Computed values

[r²SCAN] Ba3Sr5Ti8O24 (space group P4/mmm, no. 123): electrons per atom (filled shells, Ba 5p) = 5.9, band centre from the valence band top (filled shells, Ba 5p) = -10.13 eV, electrons per atom (filled shells, Ti 3d) = 2.0, band centre from the valence band top (filled shells, Ti 3d) = -3.24 eV, electrons per atom (filled shells, O 2p) = 5.1, band centre from the valence band top (filled shells, O 2p) = -2.19 eV
[r²SCAN] TaGeSb (space group P4/nmm, no. 129): volume = 19 Å³/atom
[r²SCAN] Ba2Pd6GaB (space group R-3m, no. 166): shear modulus = 26.3 GPa, Young's modulus = 72.2 GPa, Poisson ratio = 0.37, density = 8.46 g/cm³, hydrostatic bulk modulus = 93.6 GPa, universal anisotropy index = 0.53
[r²SCAN] Ba2CuZn3Ga4 (space group P-4m2, no. 115): electrons per atom (filled shells, Ga 4s) = 1.5, band centre from the Fermi level (filled shells, Ga 4s) = -5.95 eV, electrons per atom (filled shells, Ga 4p) = 2.9, band centre from the Fermi level (filled shells, Ga 4p) = -2.24 eV
[r²SCAN] LaNiN3 (space group Cmmm): interband ε2 (3 eV) = 5.7, interband ε2 (5 eV) = 3.8
[r2SCAN+rVV10] GaC3H7S2 (space group P-1, no. 2): distance to the next valence band = 0.25 eV
[r²SCAN] RhTe (space group P21/c): nearest neighbours (Rh–Te) = 2.62 Å
[r²SCAN] EuCd2 (space group Imma, no. 74): nearest neighbours (Cd–Cd) = 2.88 Å, nearest neighbours (Eu–Cd) = 3.40 Å
[r²SCAN] Ti4Ir2Pd3 (space group C2/m, no. 12): bulk modulus = 193 GPa
[r²SCAN] LaHf2Ir2 (space group I4/mmm, no. 139): volume = 22 Å³/atom
[r²SCAN] CaNi6Zn6 (space group Immm, no. 71): plasma frequency = 3.99 eV, rms Fermi velocity = 3.97 ×10⁵ m/s, resistivity times mean free path = 13.2 ×10⁻¹⁶ Ω m², lowest plasma frequency = 2.98 eV, highest plasma frequency = 5.17 eV, resistivity times mean free path along best axis = 8.72 ×10⁻¹⁶ Ω m²
[r²SCAN] Y2AlB2 (space group Cmmm, no. 65): mean Bader basin volume (Y) = 15.1 Å³, mean Bader basin volume (Al) = 24.2 Å³, mean Bader basin volume (B) = 14.0 Å³
[r2SCAN+rVV10] CoBi3 (space group P21/c, no. 14): states at Fermi level with spin-orbit coupling = 0.52 per eV per atom
[r2SCAN shifted to the HSE06 gap] RbCu2(SO4)2(OH)·H2O (space group Cm, no. 8): refractive index at long wavelengths = 1.66, electronic permittivity = 2.75, refractive index at 589 nm = 1.68, birefringence at long wavelengths = 0.111, birefringence at 589 nm = 0.127, Abbe number = 39
[r2SCAN shifted to the HSE06 gap+SOC] NaCaBiCl6 (space group P-31c, no. 163): refractive index at long wavelengths = 1.88, electronic permittivity = 3.54, refractive index at 589 nm = 1.95, birefringence at long wavelengths = 0.043, birefringence at 589 nm = 0.048, Abbe number = 17
[r2SCAN+rVV10] Ag2TeSeS2 (space group Cc, no. 9): electrons per atom (filled shells, Ag 4d) = 9.8, band centre from the valence band top (filled shells, Ag 4d) = -3.26 eV, electrons per atom (filled shells, Te 5s) = 1.8, band centre from the valence band top (filled shells, Te 5s) = -12.21 eV, electrons per atom (filled shells, Te 5p) = 3.2, electrons per atom (filled shells, Se 4p) = 4.6
[r2SCAN+U] Ca8Mn5Ti3O24 (space group P4/mmm): volume = 11 Å³/atom
[r2SCAN+rVV10] Cs3CaMg2Cl9 (space group P-3m1, no. 164): field gradient Vzz (Ca) = -0.22 ×10²¹ V/m², field gradient's asymmetry (Ca) = 0.00, quadrupole coupling size (Ca) = 0.220 MHz, highest NQR line (Ca) = 0.047 MHz, field gradient Vzz (Mg) = 0.033 ×10²¹ V/m², field gradient's asymmetry (Mg) = 0.00
[r²SCAN] ZnMnGa4S8 (space group C2, no. 5): electrons per atom (filled shells, Zn 3d) = 10, band centre from the valence band top (filled shells, Zn 3d) = -6.26 eV, electrons per atom (filled shells, Mn 3d) = 5.3, band centre from the valence band top (filled shells, Mn 3d) = -2.23 eV, electrons per atom (filled shells, Ga 4s) = 1.0, band centre from the valence band top (filled shells, Ga 4s) = -7.68 eV
[r²SCAN] Ba3Zn4Ga2 (space group C2/m, no. 12): elastic constant (C46) = -6.5 GPa
[r2SCAN+U shifted to the HSE06 gap] MnTcO4F (space group C2/m, no. 12): refractive index at 589 nm (at 27° from c) = 2.16, refractive index at 589 nm (along b) = 2.28, refractive index at 589 nm (at 54° from a) = 2.33
[r²SCAN] Y4Ga2N (space group I4/mmm, no. 139): theoretical band gap = 0.0 eV
[r2SCAN+U] LiWF5 (space group C2/c): mean field temperature = 53 K, Curie Weiss temperature = -52 K, magnon bandwidth = 14 meV, fastest magnon speed = 8.1 km/s, slowest magnon speed = 0.68 km/s
[r2SCAN+rVV10] C3H10I3NO3Pb (space group C2): electrons per atom (filled shells, N 2p) = 3.8, band centre from the valence band top (filled shells, N 2p) = -8.42 eV, electrons per atom (filled shells, H 1s) = 0.5, band centre from the valence band top (filled shells, H 1s) = -6.78 eV, electrons per atom (filled shells, Pb 6s) = 2.0, band centre from the valence band top (filled shells, Pb 6s) = -6.85 eV